formula & symmetry & system & functional & remark & result \\
\hline
InGaTe$_{3}$ & No. 9 & electrons & r2SCAN + spin-orbit coupling & The undoped crystal's own electrons and holes change the coefficient by 10 μV/K or more up to 10¹⁸ per cm³ at 900 K, and the second set's often at heavier doping and lower temperature too. Those values hang on the gap, and on giving electrons and holes the same relaxation time. r2SCAN usually makes a gap too narrow. HSE06 gives these bands a gap of 1.18 eV & Seebeck coefficient at 600 K (doping 1e+18 per cm³) -587 μV/K; Seebeck coefficient at 600 K (doping 1e+19 per cm³) -390 μV/K; Seebeck coefficient at 600 K (doping 1e+20 per cm³) -206 μV/K; Seebeck coefficient at 600 K (doping 1e+21 per cm³) -81 μV/K \\
ZnIn$_{2}$Te$_{4}$ & No. 111 & - & r2SCAN+rVV10 and r2SCAN & - & largest longitudinal e 0.18 C/m²; largest longitudinal d 3.5 pC/N; largest shear d 7.0 pC/N; size of hydrostatic d 0.0 pC/N; largest longitudinal g 33.3 mV m/N; largest thickness coupling k2 0.4 % \\